| crystal | case | theory | remark | result |
|---|---|---|---|---|
| AlMe2Cl adsorbed on amorphous SiO2 with 4.1 OH per nm² | molecular adsorption, coverage 0.69 nm⁻² | r²SCAN+rVV10 | this method missed its lab check; one small patch, and a learned potential made the glass; the surface is metastable, as it has a lower form | adsorption energy relative to ½ [AlMe2Cl]2 -0.85 eV |
| AlCl3 on mono-Br-terminated Si(100)-(2×1), both dimer atoms carrying one Br each | molecular adsorption, coverage 0.85 nm⁻² | RPBE-D3//r²SCAN+rVV10 | not checked against measurements | energy of adsorption from half an isolated Al2Cl6 molecule 0.16 eV |
| AlMe3 adsorbed on GaN(0001), with three Cl for every four top Ga atoms | molecular adsorption, coverage 0.95 nm⁻² | HSE06-D3//r²SCAN+rVV10 | not checked against measurements; the slab has an unscreened polarization field; at best metastable, as a reacted form is lower in r2SCAN+rVV10; a bond of the surface opens | adsorption energy with respect to half a free trimethylaluminum dimer -0.58 eV |
| AlMe2Cl adsorbed on bare diamond(100), with symmetric dimers (2×1) | molecular adsorption, coverage 0.99 nm⁻² | r²SCAN+rVV10 | this method missed its lab check; partly dissociated, with a bond stretched by over 18%; at best metastable, as a reacted form is lower in r2SCAN+rVV10 | adsorption energy relative to ½ [AlMe2Cl]2 -1.01 eV |
| AlMe2Cl adsorbed on AlN(0001), with OH on three in four of the top Al atoms and H2O on the rest | molecular adsorption, coverage 1.00 nm⁻² | ωB97M-V//r²SCAN+rVV10 | not checked against measurements; the slab has an unscreened polarization field; the surface is metastable, as it has a lower form | adsorption energy relative to ½ [AlMe2Cl]2 -0.97 eV |
| AlMe2Cl adsorbed on bare α-Al2O3(1-102) | coverage 0.82 per nm², intact | ωB97M-V//r²SCAN+rVV10 | not checked against measurements | adsorption energy relative to ½ [AlMe2Cl]2 -2.42 eV |